Calculated properties

HSE06+rVV10 on r2SCAN+rVV10 geometries run on one Cu atom on a free-standing 1H-WS2 sheet with an isolated W vacancy (remark: the same calculation in r2SCAN+rVV10 missed its lab check) finished: binding energy (at its deepest site, against the free atom, positive if bound) = 4.92 eV, energy relative to the free atom (at the transition state for passing through) = -4.85 eV, energy relative to an adatom on the pristine sheet (at its deepest site) = -3.96 eV, energy relative to an adatom on the pristine sheet (at the transition state for passing through) = -3.89 eV
DFT (PBEsol) run on (50-52) twin boundary in TaN with the WC structure (remark: not checked against measurements; a lower structure may exist) finished: grain boundary energy = 2.853 J/m²
PBE0-D3(BJ)//ωB97X-D3(BJ) run on gas-phase DEA reaction RhCl3 + e⁻ → RhCl2 + Cl⁻ (remark: not checked against measurements; a ground state's spin is unsure) finished: thermochemical threshold energy at 0 K = -1.52 eV
r2SCAN+rVV10 run on SiMe3(OH) adsorbed on bare α-Al2O3(0001), coverage 0.73 per nm², reacted: split into SiC2H7O (on Al and O) and CH3 (on Al), 1 Si-C bond opened (remark: not checked against measurements; other products may be lower) finished: reactive adsorption energy from the gas (negative if exothermic) = -2.04 eV
rev-vdW-DF2 run on the reaction cyclo[CH2CH2CH2CHCH]* → cyclo[CH2CH2CHCHCH]* + H* on Co/Si-terminated CoSi2(110) finished: C-H distance in the transition state (breaking bond) = 1.59 Å, magnitude of the transition state's imaginary frequency (rigid slab) = 772 cm-1, net Bader charge on the adsorbate in the transition state = -0.72 e, zero-point correction to the forward barrier = -0.16 eV
ωB97M-V/C-PCM//B3LYP-D4 run on oxidation of the Ge–Si bond in the SiGe cluster model GeH(SiH3)(OH)-SiH3 by HO2⁻ in water, multistep oxidation in 1 M etchant with 3 extra explicit solvent waters (remark: this method missed its lab check; the change with temperature is unreliable; ωB97M-V's barriers for Ge and SiGe are far above those from measured etch rates) finished: log10 of the Eyring rate per bond in s⁻¹ (80 °C, 1 mol/L of etchant) = 7.7
r2SCAN+rVV10 run on Li-Si co-doped wurtzite GaN with 2.08% Li and 4.17% Si on the cation sites, unstressed, disorder represented by a single Ga45Si2LiN48 quasirandom cell finished: mean Born effective charge of Ga (perpendicular to c) = 2.64 e, mean Born effective charge of Ga (along c) = 2.77 e, mean Born effective charge of Si (perpendicular to c) = 3.12 e, mean Born effective charge of Si (along c) = 3.24 e, mean Born effective charge of Li (perpendicular to c) = 0.93 e, mean Born effective charge of Li (along c) = 1.00 e
optB88-vdW//r2SCAN+rVV10 run on bare Mo(110) surface, tetrakis(dimethylamido)hafnium adsorbed on a full inhibitor layer of (dimethylamino)trimethylsilane (bound by SiMe3(NMe2) → SiC5H14N* + ½ H2; 2.0 per nm²), less one molecule per cell,, simulation cell cross-section 1.54 nm² (remark: not checked against measurements) finished: molecular adsorption energy (negative if bound) = -2.18 eV
PBEsol on rescaled r2SCAN geometries (VASP) run on Al [Fm-3m], Mo on Al's site at the coherent twin boundary on (111) (remark: not checked against measurements; the reference site may not be converged) finished: segregation energy (on the site nearest the fault plane, negative if bound) = -0.039 eV
HSE06 (partly with r2SCAN force constants) + T-matrix and Boltzmann transport run on MgO [Fm-3m], Li on Mg's site, charge -1, no free-carrier scattering, 1e20 defects/cm³ (remark: the same calculation in r2SCAN missed its lab check on dopants that give free carriers) finished: mean phonon-defect scattering rate from the mass change alone (2 THz) = 0.044 ns⁻¹, mean phonon-defect scattering rate from the mass change alone (3 THz) = 0.22 ns⁻¹, mean phonon-defect scattering rate from the mass change alone (4 THz) = 0.67 ns⁻¹, mean phonon-defect scattering rate from the mass change alone (6 THz) = 3.2 ns⁻¹, mean phonon-defect scattering rate from the mass change alone (8 THz) = 11 ns⁻¹, mean phonon-defect scattering rate from the mass change alone (12 THz) = 18 ns⁻¹
HSE06 on r2SCAN+rVV10 geometries run on Ca/Si co-substituted AlN in the layered hexagonal phase, kept flat, with cation-site fractions of 8.33% and 8.33%, respectively, epitaxially strained to the (0001) plane of the wurtzite phase at +1% biaxial strain, single Al40Ca4Si4N48 SQS (remark: this method missed its lab check) finished: calculated band gap (counting any defect levels) = 4.25 eV
optB88-vdW//rev-vdW-DF2 run on Al(CH3CH(CH2)CH3)F2 adsorbed at the Al/Ni-terminated (110) face of NiAl (remark: the same calculation in rev-vdW-DF2 missed its lab check on binding energies) finished: harmonic free energy of adsorption at 10 Pa (200 °C) = -0.60 eV, harmonic free energy of adsorption at 10 Pa (300 °C) = -0.32 eV, harmonic free energy of adsorption at 10 Pa (400 °C) = -0.04 eV
CCSD(T)//ωB97X-D3(BJ) run on gas-phase electron-impact dissociative ionization e + ZrH2Cl → ZrHCl⁺ + H + 2e (remark: not checked against measurements; a structure keeps a stray imaginary mode) finished: thermochemical threshold energy at 0 K = 10.19 eV
RPBE run on elemental rhodium [Fm-3m], triaxial tension, σ1 = σ2 = σ3 (remark: not checked against measurements; in r2SCAN an instability sets in before the peak) finished: ideal hydrostatic tensile strength (first peak of the true stress) = 32.4 GPa, engineering mean linear strain at the peak stress = 12 %
DFT (PBEsol) run on Ruddlesden-Popper Ca3Sn2O7, stress-free, space group Cmc21, the ideal Ruddlesden-Popper cell's axes a ≤ b, single domain at 0 K and fixed strain (remark: not checked against measurements) finished: static permittivity along a = 14.7, static permittivity along b = 14.7, static permittivity along c = 15.1
ωB97M-V/SMD//B3LYP-D4 run on NH3-assisted hydrolysis of the Si–N bond in the silicon nitride cluster model Si(OH)3-NHSiH3 in aqueous solution, explicit solvation by 3 further H2O, 1 mol dm⁻³ etchant, by an associative mechanism (remark: this method missed its lab check; ωB97M-V's Si-N barriers are far below those from measured etch rates) finished: Gibbs energy barrier at 25 °C (largest rise from the reactants or any minimum reached first) = 59.1 kJ/mol, log10 of the Eyring rate per bond in s⁻¹ (25 °C, 1 mol/L of etchant) = 2.4, log10 of the second-order Eyring rate constant per bond in L mol⁻¹ s⁻¹ (25 °C, dilute limit) = 2.4
transition-state theory on optB88-vdW//r2SCAN+rVV10 run on a-Si3N4 slab terminated by NH2 (4.3 nm⁻²) and NH (4.3 nm⁻²), reaction [C5H7O2]* + RuO4 → [C5H7O2]O2RuO2* at a full inhibitor layer of acetylacetone (enol) (bound by Hacac + NH2* → C5H7O2* + NH3; 3.4 per nm²), 1.16 nm² supercell, gas pressure 10 Pa (remark: not checked against measurements; its edge-sharing tetrahedra may be unusually reactive; one patch of a glass that a learned potential made; the product can fall back, so it assumes a further step that takes 1 s; the slab has a lower form; with estimated vibrations) finished: log10 of the net rate per site in s⁻¹, ignoring competing reactions (150 °C) = 3.8, log10 of the net rate per site in s⁻¹, ignoring competing reactions (250 °C) = 2.4, log10 of the net rate per site in s⁻¹, ignoring competing reactions (350 °C) = 0.0
rev-vdW-DF2 run on elementary step *SiO → *O + *Si on the Al/Co-terminated (110) surface of CoAl (remark: this method missed its lab check) finished: activation barrier from the adsorbed reactant = 0.38 eV, energy of the transition state relative to the gas-phase reactant = -2.40 eV
PBEsol ΔSCF on r2SCAN+rVV10 geometries run on (101) face of alpha-cristobalite SiO2 carrying 4.9 hydroxyls per square nanometre as single silanols, surface O atom (bonded to H and Si, and to Si of the adsorbate; donating an H bond to O; level with the adsorbate-free surface's top heavy atom) beside intact adsorbed SiCl2, surface coverage 0.61 nm⁻² (remark: its lab check passed, but had no case like this; at best metastable, as a reacted form is lower) finished: core-level O 1s binding energy (from the vacuum level of the adsorbate-free surface, calibrated to one measured line) = 539.43 eV, core-level O 1s binding-energy shift (relative to the substrate's own line) = 1.49 eV
r2SCAN + harmonic transition-state theory run on an O vacancy near the interface of amorphous ZrO2 on amorphous Al2O3, 0.6 Å into the amorphous ZrO2 from interface 1, total charge +1, reaction: H in the O vacancy → the vacancy + H on a nearby anion (remark: one path at one site in one model; only H's modes are counted, with one too many at the saddle; no tunnelling; not checked against measurements) finished: kinetic isotope effect on the forward rate, hydrogen over deuterium (at 125 °C) = 0.4, kinetic isotope effect on the forward rate, hydrogen over deuterium (at 400 °C) = 0.6, kinetic isotope effect on the reverse rate, hydrogen over deuterium (at 125 °C) = 1.1, kinetic isotope effect on the reverse rate, hydrogen over deuterium (at 400 °C) = 1.0
ωB97X-D3(BJ) run on gas-phase abstraction pathway from MoO2F2 + SiH3 to MoO2F + SiH3F finished: Mo-F distance (reacting bond in the first reactant) = 1.84 Å, Mo-F Mayer bond order (reacting bond in the first reactant) = 0.82, Hirshfeld charge on the Mo in the first reactant = 1.10 e
PBE0-D3(BJ)//ωB97X-D3(BJ) run on gas-phase dissociative ionization e⁻ + HfEtCl3 → HfCl3 + C2H5⁺ + 2 e⁻ (remark: not checked against measurements) finished: thermochemical threshold energy at 0 K = 11.26 eV
r2SCAN+rVV10 run on hydrogenated amorphous carbon (a-C:H) with 36% H (modelled as C96H54), one CH4 molecule, at one cell's lowest site, centred 2.32 Å from the nearest atom of the undisturbed glass, closest contact H to H 1.84 Å, at rest (remark: the glass is a bond-switching model) finished: harmonic wavenumber of the guest with the glass held still (13th highest mode) = 250 cm-1, harmonic wavenumber of the guest with the glass held still (14th highest mode) = 200 cm-1, harmonic wavenumber of the guest with the glass held still (15th highest mode) = 160 cm-1
TASK run on threefold-coordinated Si atom bonded to two Si and one O, close to the SiO2/Si(001) interface, Si side of interface 1, d = 1.3 Å (remark: one site in one model; one charge is only metastable; the same calculation in HSE06 failed its lab check) finished: transition level above valence band of Si (+1/0) = -0.13 eV
ωB97M-V//ωB97X-D3(BJ) run on gaseous GaCl2(NMe2), name: dichloro(dimethylamido)gallium finished: change in the cation's energy on relaxing from the neutral's geometry = -0.40 eV
HSE06 hybrid DFT run on disilicon dinitride oxide [Cmc21], iron replacing silicon, charge 0, spin 2, about C1 symmetry, nucleus: O with 1 Si at 1.62 Å and 1 Fe at 1.77 Å, 1.77 Å from the atom with the most spin finished: net p spin on the atom (in its PAW sphere) = 0.101 electrons
r2SCAN+rVV10 run on chlorinated (-111) facet of m-HfO2 carrying 9.2 Cl per square nanometre, ligand transfer Cl* + Sn(acac)2 → acac* + SnCl(acac), which hands acac to a top Hf atom (originally bonded to 4 O and 3 Cl), 1.31 nm^2 surface supercell (remark: a far lower form of the product probably exists; includes the strain of a crowded layer) finished: zero-point correction to the reaction energy (from the separated reactants to the separated products) = -0.01 eV
r2SCAN on r2SCAN+rVV10 geometries run on amorphous Al2SiO5, reaction Al-O + H2O → Al-OH + H-O of one molecule with one Al-O bond, at one 1.87 Å bond picked as typical, with the attacked Al bonded to 5 O, and the leaving O to 4 Al at angles of 84°, 123° and 138° to the bond (remark: the same calculation in r2SCAN+rVV10 missed its lab check on reaction energies; a learned potential made the glass; other bonds change too; the search is unsure in glasses with a metal) finished: reaction energy (from the free gas and the empty glass, negative if favourable) = 0.82 eV
ωB97X-D3(BJ) run on gas-phase reaction MoOF4 + SiH3NHSiH3 → Mo(N(SiH3)2)(OH)F4, second reactant: a molecular model of an imide bridge; surface modeled: silicon nitride finished: Hirshfeld charge on the Mo in the product = 1.05 e
B3LYP-D4/C-PCM run on intermediate in the aqueous cleavage of the Si-F bond of Si(SiH3)3-F (a cluster model of silicon after a halogen's etch) by water (helped by F⁻), 3 further explicit waters, etchant at 1 mol/L, associative path; at this point: adduct finished: Si-F distance (bond to the leaving group) = 1.844 Å, Si-O distance (new bond) = 1.882 Å, angle between the new bond and the bond to the leaving group = 178 degrees
PBEsol on r2SCAN+rVV10 geometries run on a free-standing (-111) film of 5 cation layers cut from monoclinic (P21/c) ZrO2, with 4 HF taken up on each face per 44 Å² cell (remark: not checked against measurements) finished: surface energy (mean of both faces, relative to the crystal and free HF at 0 K) = -1.00 J/m2, energy relative to the bulk monoclinic (P21/c) phase and free HF at 0 K = -276.5 meV per cation, energy change from the bare film (per HF taken up, negative if favorable) = -1.441 eV
r2SCAN+rVV10 run on bare Ru(0001) surface, reaction HfCp(NMe2)3 → C11H22HfN3* + H* (by C-H scission; HfCp(NMe2)3 = (cyclopentadienyl)tris(dimethylamido)hafnium) at a full inhibitor layer of N,N-dimethylaniline (bound by PhNMe2 → C8H10N* + ½ H2; 1.9 per nm²), less one molecule per cell,, simulation cell cross-section 1.57 nm² (remark: not checked against measurements) finished: transition-state energy (relative to the separated reactants) = -1.40 eV, activation barrier (from the adsorbed state) = 0.01 eV, shift of the transition-state energy by the inhibitor (inhibited less uninhibited surface, each at its best site) = 1.65 eV, reaction energy (from the separated reactants to the adsorbed products) = -2.24 eV